(100) RuIrO$_{4}$ surface in P$\bar{4}$2$_{1}$m, 4.5 Å film
functional: r2SCAN
density of states within about 0.2 eV of the Fermi level: 0.786 states/eV per atom

Mg$_{2}$SiGeN$_{4}$ in Pc
functional: PET-MAD-S 1.6 (machine-learned potential)
shear modulus (Hill average): 101.3 GPa
Young's modulus (Hill average): 252.8 GPa
highest zone-centre vibration of the computed cell: 880.1 cm⁻¹
energy of mixing from MgGeN2 and MgSiN2 in the Pna21 structure: 0.710 meV/atom
Poisson's ratio (Hill average): 0.247
longitudinal speed of sound in a polycrystal: 8.899 km/s

Ga$_{2}$Al$_{3}$As$_{2}$Sb$_{3}$ in Cm
functional: LDA
calculated band gap: 0.54 eV

In$_{2}$Al$_{2}$Se$_{3}$Te$_{3}$, neutral Te-on-In antisite defect (5-fold site) in a sheet, 20-atom cell
functional: PBE
remark: doubtful
net spin moment of the cell: 0.333 μB
largest spin moment on one atom: 0.053 μB

TiNiSi$_{2}$ in Pmmm, under +1.5% of biaxial strain in the (010) plane ({110} on the underlying tetragonal axes)
functional: TPSS
density of states within about 0.4 eV of the Fermi level: 0.511 states/eV per atom

BaPdF$_{4}$ in I4/mcm, neutral Pd-site vacancy, 24-atom cell
functional: PBE
calculated widest gap near the Fermi level: 2.483 eV
calculated gap between filled and empty levels: 0.169 eV

ordered Zr$_{0.5}$Ti$_{0.5}$Si in Pmn2$_{1}$, substitutional Ge on the Si site (next to 2 Si, 4 Ti and 3 Zr), 1 in 16
functional: PBE
lattice constant a: 3.734 Å
lattice constant b: 6.780 Å
lattice constant c: 5.191 Å
mean distance from the doped site to its 9 nearest neighbours: 2.691 Å
change in volume per atom: 0.463 %

(11$\bar{2}$0) ZnSiPAs surface in R3m, 5.7 Å film
functional: LDA
surface energy: 0.88 J/m2

TaSbV$_{2}$O$_{10}$ in P4
functional: HSE06
calculated widest gap near the Fermi level: 2.975 eV
calculated gap between filled and empty levels: 2.975 eV

Ti$_{4}$IrNi$_{3}$Si$_{4}$ in Pm
functional: PBEsol
density of states within about 0.4 eV of the Fermi level: 0.614 states/eV per atom

GeSc2SeTe3 in Imm2, (100) surface, 8.7 Å film
functional: PBE
calculated smallest direct gap: 0.617 eV

InAlPAs in P3m1, neutral Al-site vacancy, 36-atom cell
functional: PBE
mean outward shift of the defect site's first shell of neighbours: -0.119 Å
largest shift of a host atom: 0.656 Å

Ca4GeN4 in P21/c
functional: r2SCAN
calculated widest gap near the Fermi level: 1.870 eV
calculated gap between filled and empty levels: 1.870 eV

dititanium carbide (Ti$_{2}$C) in R$\bar{3}$m, (11$\bar{2}$0)-oriented surface, 7.7 Å film
functional: PBE
work function: 3.12 eV

(10$\bar{1}$0) 4H-silicon carbide surface in P6$_{3}$mc, 5.4 Å film, hydrogen-capped
functional: BLYP
remark: doubtful: it includes the strain energy of another functional's geometry
surface energy relative to the bulk and H2 molecules: -0.227 J/m²

InGa$_{3}$Al$_{2}$N$_{6}$ in P3m1, neutral Ga-site vacancy (site 2 of 3), 36-atom cell
functional: PBE
calculated widest gap near the Fermi level: 0.524 eV
calculated gap between filled and empty levels: 0.000 eV

InAlZnO$_{4}$ in R3m
functional: PBE
volume: 11.6 Å³/atom

RuNiSi$_{4}$, thin film exposing the (101) face, about 13 Å thick ({111} on the underlying cubic axes), with Al for the outermost Si
functional: vdW-DF-cx
density of states within about 0.2 eV of the Fermi level: 0.427 states/eV per atom

(010) ordered Ta$_{0.5}$Nb$_{0.5}$P$_{2}$ surface in Cm, 6.5 Å film
functional: PBEsol
work function: 4.57 eV

paraguanajuatite (bismuth(III) selenide), freestanding sheet, 1 layer
functional: PBE0@PBE
ionization energy: 6.62 eV

Sc2CdS4 in I41/amd, Zn substituting for Cd, 1 in 4
functional: MACE-MPA-0 (machine-learned potential)
substitution energy: -0.18 eV

PtNiGeSi in Pmn21, (100) surface, 3.6 Å film
functional: PBE
density of states within about 0.2 eV of the Fermi level: 0.592 states/eV per atom

Ga$_{3}$ScAl$_{2}$N$_{6}$ in P31m, substitutional Pb on the Ga site, 11.1% Pb
functional: PBE
lattice constant a: 5.683 Å
lattice constant c: 5.226 Å
mean distance from the doped site to its 4 nearest neighbours: 2.292 Å
change in volume per atom: 3.232 %

rock-salt potassium chloride, neutral Cl-site vacancy, 32-atom cell
functional: PBEsol
remark: doubtful
net spin moment of the cell: 0.993 μB